Simulation summary

According to rev-vdW-DF2, the band of the symmetric Al-O stretch of OH bonded to two Al (mixed with the skeletal bend at Al bonded to five O; one mode per cell) on a-Al2O3 terminated by OH at an areal density of 7.2 nm⁻² (computational cell 1.1 nm² in area) (remark: such values missed their lab check in r2SCAN+rVV10; one small patch, and a learned potential made the glass; less sure, as it couples to atoms that were held) has a vibrational frequency in the harmonic approximation of 614 cm-1.
At the rev-vdW-DF2 level, CH3CCH2* → CH2CCH2* + H* on Cu(111) shows a d(C–H) at the transition state for the bond being cleaved of 1.72 Å, a magnitude of the imaginary frequency at the transition state in the rigid-slab approximation of 992 cm-1, a Bader charge on the adsorbate in the transition state (net) of -0.53 e and a zero-point energy correction to the forward activation energy of -0.17 eV.
According to PBE0-D3(BJ)//ωB97X-D3(BJ), the splitting of a free CH2I2 molecule into neutral CHI2 and H fragments (remark: not checked against measurements) has a BDE at 0 K of 3.93 eV.
At the scalar-relativistic MP2 level, an isolated pair of neutral Cl and I atoms (lowest electronic state found, relative to the separate atoms) (remark: not checked against measurements) shows a two-body interaction energy at 0.9 Å separation of 242.6 eV, a two-body interaction energy at 1 Å separation of 164.1 eV, a two-body interaction energy at 1.1 Å separation of 111.8 eV, a two-body interaction energy at 1.2 Å separation of 75.21 eV, a two-body interaction energy at 1.3 Å separation of 49.45 eV and a two-body interaction energy at 1.4 Å separation of 31.60 eV.
According to ωB97M-V//ωB97X-D3(BJ), gaseous BF(OH2) (name: aquafluoroboron) (remark: the neutral has a lower form) has a GS spin multiplicity of 1.
At the PBEsol ΔSCF on r2SCAN+rVV10 geometries level, a surface O atom (bonded to 3 Zn, and to Zn of the adsorbate; 0.1 Å below the adsorbate-free surface's top heavy atom) beside the adsorbed product of the step O-ZnEt* + O3 → O-Zn(OOOEt)* (earlier: ZnEt2 binds at O-H and loses Et as C2H6) on hydroxylated w-ZnO(0001) with a bridging OH coverage of 5.6 nm⁻² (adsorbate coverage of 0.92 per nm²) (remark: its lab check passed, but had no case like this; the slab has an unscreened polarization field; the slab's own field lowers the top's lines by roughly 0.2 eV against the substrate's; the product may have lower forms) shows an O 1s binding energy (referenced to the vacuum level of the adsorbate-free surface, calibrated to one measured line) of 533.04 eV and an O 1s CLS relative to the substrate component of -0.48 eV.
At the r2SCAN-D4//ωB97X-D3(BJ) level, the gas-phase dissociative electron attachment e⁻ + Rh(iPr-amd)(CO)2 → Rh(CO)2⁻ + iPr-amd (iPr-amd: N,N'-diisopropylacetamidinato) (remark: not checked against measurements) shows a thermochemical threshold at 0 K of 1.74 eV.
According to r²SCAN, an O atom (bonded to 2 Ga and 1 Zn; 3.94 Å from the defect) at an O vacancy (charge 0; the missing O was bonded to 3 In and 1 Zn; nearest metals In at 1.5 Å, In at 2.0 Å, In at 2.4 Å, Zn at 2.5 Å and Zn at 3.1 Å) in InGaZnO4 in the amorphous phase (remark: such values missed their lab check; a learned potential made the glass) has a NQCC C_Q for ¹⁷O of 3.65 MHz and an electric-field-gradient (EFG) asymmetry η of 0.84.
According to r²SCAN, an O atom (bonded to 2 In and 1 Zn; 3.16 Å from the defect) at an O vacancy holding one H (charge +1; as H on metal; the missing O was bonded to 3 In; nearest metals In at 1.8 Å, In at 2.1 Å, In at 3.5 Å, In at 3.6 Å and In at 3.6 Å) in amorphous In-Zn-O with In:Zn = 2:1 (remark: such values missed their lab check; a learned potential made the glass; includes a lasting rearrangement of the glass) has a NQCC C_Q for ¹⁷O of 4.66 MHz and an electric-field-gradient (EFG) asymmetry η of 0.76.
At the GGA-PBEsol level, a surface step running in the [011] direction on the (100) facet with aluminum termination of AlNi (Pm-3m) (unreconstructed, monatomic height) (remark: the same calculation in r2SCAN+rVV10 missed its lab check) shows a step formation energy β per unit length extrapolated to infinite terrace width from 4.0–12.1 Å wide terraces of 89.4 meV/Å.
At the r²SCAN level, fluorine substituting for oxygen in amorphous indium gallium zinc oxide (In:Ga:Zn = 4:2:3) (O site coordinated by one Ga (1.82 Å), two Zn (1.97, 2.02 Å) and one In (2.26 Å) in the pristine host, Fermi level at CBM, relative to ½F2 and ½O2) (remark: a learned potential made the glass; not checked against measurements; one site in one model) shows a formation energy of the defect in the +1 charge state of -1.00 eV.
According to RPBE//rev-vdW-DF2, the reaction SiH3CH3* → SiH2CH3* + H* on Si-terminated IrSi(011) (axes b < a < c) (remark: the saddle has no imaginary mode on a rigid slab; it probably has a faster way to split; the saddle is mainly another motion than the bond's breaking; the reactant is unbound in this method, so this means little) has an activation energy from the adsorbed reactant of 0.10 eV.
At the scalar-relativistic r2SCAN level, an isolated pair of neutral F atoms (lowest electronic state found, spin-unrestricted) shows a ⟨S^2⟩ at 0.3 Å separation of 2.03, a ⟨S^2⟩ at 0.35 Å separation of 6.00, a ⟨S^2⟩ at 0.4 Å separation of 6.00, a ⟨S^2⟩ at 0.45 Å separation of 6.00, a ⟨S^2⟩ at 0.5 Å separation of 2.00 and a ⟨S^2⟩ at 0.6 Å separation of 0.00.
According to scalar-relativistic r2SCAN, an isolated Zr⁰–Sn⁰ atom pair (state: lowest found, ratio: interaction energy / unscreened nuclear repulsion energy) (remark: not checked against measurements; r2SCAN's free Zr atom has a configuration that isn't the lowest in CCSD(T)) has a screening function at an interatomic distance of 1.1 Å of 0.00594, a screening function at an interatomic distance of 1.2 Å of 0.00437, a screening function at an interatomic distance of 1.3 Å of 0.00320, a screening function at an interatomic distance of 1.4 Å of 0.00233, a screening function at an interatomic distance of 1.5 Å of 0.00167 and a screening function at an interatomic distance of 1.6 Å of 0.00117.
According to r2SCAN on r2SCAN+rVV10 geometries, the reaction Si-N + H2 → Si-H + H-N of one molecule with one Si-N bond in Si3N4 glass (single typical site: bond length 1.74 Å, Si under attack with 4 N neighbors, departing N with 3 Si neighbors and angles to the bond of 109° and 130°) (remark: not checked against measurements; a learned potential made the glass) has an insertion energy of the intact molecule from the gas phase to a site beside the bond in the empty glass of 0.81 eV.
At the rev-vdW-DF2 level, subsurface interstitial B under the Ru(0001) surface (1.7 B atoms/nm², most stable site up to 2.15 Å deep) (remark: this method missed its lab check on pure metals) shows a B absorption energy E_abs referenced to gas-phase BH3 − 3/2 H2 (negative values are exothermic) of -0.38 eV and an energy relative to adsorbed B of 0.73 eV.
At the r2SCAN-D4//ωB97X-D3(BJ) level, gaseous MoFCl3 (name: trichlorofluoromolybdenum) (remark: not checked against measurements) shows an IE_v of 8.87 eV, an adiabatic IE of 8.74 eV, a vertical EA of 1.39 eV, an electron affinity (adiabatic) of 2.40 eV and a vertical electron detachment energy of the anion of 3.25 eV.
At the rev-vdW-DF2 with spin-orbit coupling level, 1L-MoSe2 on polar 1L-In2S3 (α-In2Se3 type) ((2×2)/(√3×√3)R30° supercell, polar layer strained to match, polarization pointing away from MoSe2 on its octahedral side) (remark: not checked against measurements; rough, as the gap is nearly or fully closed) shows a valence band maximum relative to the vacuum above (at K in the supercell's folded zone) of -5.441 eV, a contribution of layer 1 from the bottom to the valence band maximum of 0.00 %, a contribution of layer 2 from the bottom to the valence band maximum of 100 %, a conduction band minimum at the supercell Γ point relative to the vacuum level above of -5.440 eV, a fraction of the CBM state localized on layer 1 from the bottom of 74 % and a fraction of the CBM state localized on layer 2 from the bottom of 26 %.
According to HSE06 on r2SCAN geometries, an O atom (bonded to 2 In and 1 Ga; 3.45 Å from the defect) at an O vacancy holding one H (charge +1; as H on metal; the missing O was bonded to 1 In and 2 Ga; nearest metals Ga at 1.8 Å, In at 1.9 Å, Ga at 2.2 Å, Ga at 3.6 Å and Ga at 3.7 Å) in amorphous phase of In-Ga-Zn-O with 1:2:1 cation stoichiometry (remark: such values missed their lab check; a learned potential made the glass; includes a lasting rearrangement of the glass) has a NQCC C_Q for ¹⁷O of 5.26 MHz.
According to r²SCAN, an O atom (bonded to 1 In and 2 Ga; 3.11 Å from the defect) at interstitial H (charge -1; as a hydroxyl; nearest metals Ga at 2.4 Å, Zn at 2.6 Å, In at 2.7 Å, Ga at 2.8 Å and In at 2.9 Å) in amorphous phase of In-Ga-Zn-O with 3:2:1 cation stoichiometry (remark: such values missed their lab check; a learned potential made the glass; it may ionize in a larger cell; metals trap two of the electrons, and in HSE06 such forms are almost never as stable as charge +1) has a NQCC C_Q for ¹⁷O of 3.64 MHz and an electric-field-gradient (EFG) asymmetry η of 0.55.
At the r²SCAN level, the (Cl(O) + Mg(Zr)) complex in m-ZrO2 (charge +3, at a 3-fold site of O, C1 symmetry, atom: the defect's Cl, with 2 O, 1 Mg and 3 Zr as neighbours) shows a largest eigenvalue of the on-site force-constant matrix (all other atoms held fixed) of 28.2 eV/Å², an on-site force constant along the intermediate principal axis (all other atoms fixed) of 22.7 eV/Å² and a smallest eigenvalue of the on-site force-constant matrix with all other atoms held fixed of 12.7 eV/Å².
At the HSE06 on r2SCAN geometries level, As substituting for Ga at the Ga core of a 30° Shockley partial in GaAs (F-43m) (Burgers vector 1/6⟨112⟩, line along ⟨110⟩, glide plane (111), core structure: glide set, with its core atoms paired along the line, one defect per 16.0 Å of line) (remark: not checked against measurements) shows a ground-state charge of the core-segregated defect with E_F at the middle of the band gap of 2 e, a lowest-formation-energy charge state in the bulk crystal, E_F at midgap of 1 e, a (+2/+1) transition level above the bulk valence band maximum for the defect in bulk material of 0.50 eV and a (+1/0) transition level above the bulk valence band maximum for the defect in bulk material of 0.86 eV.
At the PBEsol ΔSCF on r2SCAN+rVV10 geometries level, a surface Mo atom (bonded to 10 Mo, and to C and O of the adsorbate; 0.1 Å above the adsorbate-free surface's top heavy atom) beside intact adsorbed acetone on clean Mo(110) surface (adsorbate coverage of 0.89 per nm²) shows a Mo 3d5/2 BE (vs. E_F, one-point calibration to experiment) of 227.81 eV and a Mo 3d5/2 CLS relative to the substrate component of -0.09 eV.
At the scalar-relativistic PBE0 level, an isolated pair of neutral Al atoms (lowest electronic state found, head-on collision, by centre-of-mass energy) (remark: not checked against measurements) shows an internuclear separation at closest approach for E = 1 eV of 1.865 Å, an internuclear separation at closest approach for E = 3 eV of 1.727 Å, an internuclear separation at closest approach for E = 10 eV of 1.466 Å, an internuclear separation at closest approach for E = 30 eV of 1.133 Å, an internuclear separation at closest approach for E = 100 eV of 0.812 Å and an internuclear separation at closest approach for E = 300 eV of 0.594 Å.